Calculated properties

crystal	case	method	remark	log10 of the pre-exponential factor in s⁻¹ at 25 °C, including the zero-point contribution	log10 of the rate constant in s⁻¹ from the pre-reaction complex at 400 °C	log10(r/s⁻¹) for the per-bond rate r at 400 °C and an equilibrium gas pressure of 1 bar	log10 of the pre-exponential factor in s⁻¹ at 400 °C, including the zero-point contribution	log10 of the rate constant in s⁻¹ from the pre-reaction complex at 900 °C	log10(r/s⁻¹) for the per-bond rate r at 900 °C and an equilibrium gas pressure of 1 bar
hydrogenated amorphous silicon carbonitride (SiCN:H) with 39% H (modelled as Si36N22C28H54)	reaction Si-H + CH3OH → Si-OCH3 + H2 of one molecule with one Si-H bond, at one 1.49 Å bond picked for a low transition state, with the attacked Si bonded to 1 H, 2 N and 1 C, and the leaving H to 1 Si	transition-state theory on r2SCAN+rVV10	not checked against measurements; the glass is a bond-switching model; other bonds change too; no tunnelling or back reaction	12.6	-0.6	-3.2	11.6	4.3	0.3